DFT results

| Compound | Case | Functional | Remark | Reaction barrier with respect to the adsorbed initial state [eV] | E(TS) − E(separated reactants) [eV] | Reverse barrier (from the adsorbed state) [eV] | Overall Ea (max. rise from any state to a later state, incl. desorption) [eV] |
|---|---|---|---|---|---|---|---|
| hydroxylated wurtzite ZnO(10-10), with 3.0 terminal OH, 3.0 bridging OH and 3.0 H2O per nm² | reaction O-H* + MoO2Cl2 → O-MoO2Cl* + HCl (first ligand exchange), 1.34 nm² cell | HSE06-D3(BJ)//r²SCAN+rVV10 | r2SCAN+rVV10 missed its lab check on barriers; other bonds change too | 0.66 | -0.77 | 0.60 | 0.79 |